Calculated properties

Calculations on AlNi₃NaO₈ (P3̄m1) with r²SCAN+rVV10 yield a volumetric mass density of 4.44 g/cm³, a ΔE vs. competing phases of 45 meV atom⁻¹ and a cohesive energy of the solid of 4.80 eV/atom.
With PBE, we obtain for CdSc2O4 (Fd-3m) a volumetric mass density of 4.75 g/cm³, a ΔE vs. competing phases of -13 meV atom⁻¹ and a cohesive energy of the solid of 5.90 eV/atom.
When WCl6 (R-3) is measured, the density is 3.52 g/cm³ (288 to 298 K). With r²SCAN+rVV10, we obtain for WCl₆ (R3m) a volumetric mass density of 2.90 g/cm³ and a cohesive energy of the solid of 3.24 eV/atom.
Calculations on Ni₂NaO₄ (P2₁/m) with r²SCAN+U yield a volumetric mass density of 4.43 g/cm³ and a ΔE vs. competing phases of -2 meV atom⁻¹.